Computed values

We ran r²SCAN on Sb substituting for Si at the coincidence interface of tetragonal WSi2(110) with Ta-terminated WC-type TaN(0001) (one solute atom per 0.71 nm², matched at 4:9 surface cells, rotated by 0.2°, TaN strained by 3.1% and 2.3%) (remark: this method missed its lab check; an idealized interface, with no sites tried inside the TaN; the host has moments that may be an artifact; the conductor would break within itself first) and found that its free-surface minus interface segregation energy per solute atom (Rice-Wang, negative = embrittling), with the solute on the TaN fracture surface is -3.39 eV and its segregation-induced change in W_sep per unit area (solute staying on the TaN fracture surface) is -0.77 J/m2.

When cobalt silicide (CoSi₂) (Fm-3m) (CaF2-type, under uniaxial tensile stress along [100]) is calculated with r²SCAN (remark: run without spin, though a magnetic state lies lower at the highest stress; past the first instability in r2SCAN), the strain perpendicular to both the pulling direction and [010] at 60% axial extension is -10.1 %, the strain perpendicular to both the pulling direction and [010] at 62.5% axial extension is -10.2 % and the strain perpendicular to both the pulling direction and [010] at 65% axial extension is -10.4 %.

We ran PBEsol + Boltzmann transport with a constant relaxation time on Hf4CuSi4 (C2/m) (r2SCAN structure, axes b < c < a) (remark: the same calculation in r2SCAN missed its lab check on Hall coefficients for a constant mean free path) and found that its ordinary Hall coefficient R_0 in the weak-field limit at 295 K, averaged over directions (negative for electron-like carriers) is 7.91 ×10⁻¹⁰ m³/C.

We ran rev-vdW-DF2//r2SCAN+rVV10 on the ligand transfer O* + NbF5 → O-NbF4* + F*, which hands F to a top Zn atom (originally bonded to 3 O) on clean w-ZnO(10-10) (A = 1.34 nm² per surface cell) (remark: not checked against measurements) and found that its energy of adsorption before the reaction step (negative if bound) is -2.35 eV and its energy of the product relative to the separated reactants is -2.07 eV.

We ran dielectric-dependent range-separated hybrid r2SCAN on B adsorbed on free-standing single-layer 2H-WSe₂ (remark: the same atoms are lower as another defect; such values missed their lab check) and found that its (1+/0) thermodynamic transition level above the valence band edge is 1.29 eV, its (1+/0) thermodynamic transition level below the conduction band edge is 1.29 eV, its CTL (+1/0) w.r.t. vacuum is -4.48 eV, its (0/1-) thermodynamic transition level above the valence band edge is 2.22 eV, its (0/1-) thermodynamic transition level below the conduction band edge is 0.36 eV and its CTL (0/-1) w.r.t. vacuum is -3.55 eV.

We ran r2SCAN+rVV10 on the reaction H* + H* → H2(g) (recombinative desorption) at the two atoms of one dimer (Ga-H and As-H) on otherwise clean GaAs(001)-c(4×4)α (middle dimer in its block, cell area 1.28 nm²) (remark: this method missed its lab check on barriers; the surface rearranged as it relaxed) and found that its reaction barrier is 1.30 eV and its reverse activation energy from the adsorbed products is 1.30 eV.

When O vacancy near the amorphous Al₂O₃/amorphous InGaZn₄O₇ interface (at a depth of 3.7 Å in amorphous InGaZn₄O₇ from interface 1, with 1 In and 3 Zn nearest neighbors) is calculated with HSE (remark: one site in one model; one charge is only metastable; the glass itself may hold the carrier; not converged with the cell's size; a lower structure may be missing; this method missed its lab check), the E_t − E_v (+2/+1), a-InGaZn₄O₇ is 2.48 eV, the CTL (+2/+1) depth below the a-InGaZn₄O₇ CBM is 0.00 eV, the E_t − E_v (+2/+1), a-Al₂O₃ is 2.23 eV and the CTL (+2/+1) depth below the a-Al₂O₃ CBM is 3.21 eV.

We ran r2SCAN ΔSCF on an O atom (neighbours In at 1.99 Å (which has 5 O), In at 2.04 Å (6 O), In at 2.11 Å (6 O)) in In-Ga-Zn oxide (amorphous, 5:1:3 metal atomic ratio) (pristine, quenched model 4) (remark: not checked against measurements; a learned potential made the glass) and found that its ΔBE(O 1s) relative to the O mean in the defect-free film is -0.26 eV.

We ran PBEsol ΔSCF on HSE06 geometries on a Si atom (bonded to 1 O at 1.66 Å and 3 Si at 2.33 to 2.43 Å; 5.1 Å from the defect's centre; 0.5 Å into the Si from the Si/SiO2 interface at the channel's upper face) at interstitial H (charge +1; 0.9 Å into the Si from the Si/SiO2 interface at the channel's upper face) in a stack of Si(001)/SiO₂/HfO₂ stack (remark: atoms' shifts narrowly missed their lab check; one small model of the interface; a final state kept from drawing electrons into an empty level; the frozen core made Si's shifts 12% too large in test molecules) and found that its defect-induced shift in the Si 2p binding energy of the same atom is 0.22 eV, its Si 2p chemical shift due to initial-state effects, relative to the same atom in the defect-free system is 0.26 eV and its Si 2p chemical shift due to final-state effects, relative to the same atom in the defect-free system is -0.04 eV.

When one N atom replacing one O atom in a-In₂O₃ (O site originally coordinated by three In atoms at 2.09, 2.10 and 2.17 Å) is calculated with r²SCAN (remark: a learned potential made the glass; not checked against measurements, and a related check on crystals missed; one site in one model; in a larger cell the conduction band may take its electrons), the energy of the oxygen vacancy filling reaction with half a molecule of N₂ (defect charge 0 unfilled and -1 filled, Fermi level at the conduction band minimum, negative if favoured) is 1.17 eV and the energy of the oxygen vacancy filling reaction with half a molecule of N₂ (defect charge +2 unfilled and -1 filled, Fermi level at the conduction band minimum, negative if favoured) is 2.28 eV.

We ran r2SCAN+rVV10//rev-vdW-DF2 on MoO₂I₂* dissociation to MoO₂I* + I* on C/Mo(110) with 8.9 C atoms/nm² (lateral cell area: 1.12 nm²) (remark: the same calculation in rev-vdW-DF2 missed its lab check on clean surfaces' barriers; the surface itself rearranges; the layer rearranges into a higher form than its reference, and a lower one may exist; the layer has a lower arrangement that the search missed; may include a further rebuilding of the surface; the products may have a lower form, or attract; the top lies below the separated reactants or products) and found that its reverse activation barrier from the separately adsorbed products is -0.04 eV.

We ran r2SCAN+rVV10 on CaZrO₃ (perovskite) ((111) epitaxial film at a biaxial misfit strain of +2%, P21/c phase) (remark: not checked against measurements) and found that its ECN of Zr is 6, its Δr_max(Zr) from the ideal site is 0.00 Å and its Δr_max(O) from the ideal site is 0.64 Å.

We ran HSE on a Si dangling bond with two Ge back bonds and one O back bond near the interface between a HfO₂/SiO₂ stack and Si₀.₇₅Ge₀.₂₅(001) strained to the Si lattice constant (0.4 Å into the Si0.75Ge0.25 from interface 4, the lower (001) face of Si0.75Ge0.25 against SiO2, total charge +1, reaction: Si-H + H on an anion → bare Si + H2) (remark: one path at one site in one model; this method missed its lab check) and found that its activated-complex energy relative to an isolated uncharged dangling bond, H₂ in vacuum and a hole at the Si₀.₇₅Ge₀.₂₅ valence-band top is 0.49 eV and its product-state energy referenced to the neutral dangling bond alone, gaseous H₂ and a hole at the valence band edge of Si₀.₇₅Ge₀.₂₅ is -0.09 eV.

We ran r2SCAN+rVV10 on a Co atom (bonded to 7 C, and to 2 Al of the surface) of intact adsorbed CoCp(CO)2 on bare RuAl (110) substrate (surface concentration Γ = 1.00 nm⁻²) and found that its shortest Co–C bond length is 1.98 Å, its maximum bond distance r_max(Co–C) is 2.14 Å, its closest Co–Al contact distance to the surface is 2.54 Å, its longest Co–Al bond length to the surface is 2.58 Å and its height relative to the topmost heavy atom of the surface before adsorption is 2.0 Å.

We ran PBEsol on HSE06 geometries on Al-site Fe in α-Al₂O₃ (charge 0, spin 5/2, about C3 symmetry, nucleus: O with 3 Al at 1.84 to 1.97 Å and 1 Fe at 1.92 Å, 1.92 Å from the atom with the most spin, mean of 3 alike) and found that its ¹⁷O Fermi contact term is -10.7 MHz, its ¹⁷O dipolar hyperfine coupling T (A∥ = a_iso + 2T) is -2.36 MHz, its ¹⁷O quadrupole coupling constant is 1.97 MHz and its integrated spin magnetization in the atom's Voronoi volume is 0.166 electrons.

When aqueous [YF3(OH)(H2O)4]⁻ (dodecahedral, singlet) is calculated with B3LYP-D4/C-PCM with 12 explicit outer waters, the average Y–F bond length is 2.243 Å, the average Y–O(hydroxide) bond length is 2.267 Å, the average Y–O_w bond distance is 2.540 Å, the no. of H-bonds donated to outer H₂O is 6 and the number of H-bonds accepted from outer-shell waters is 11.